Calculated properties

Within r2SCAN with spin–orbit coupling, PdGeTe₃ in C2/m is found to have a spin splitting ΔE_VB of 0.00 meV, a valence-band spin-splitting coefficient α of 0.00 eV Å, a spin-orbit-induced spin splitting in the conduction band of 0.00 meV and a conduction-band spin-splitting coefficient α of 0.00 eV Å.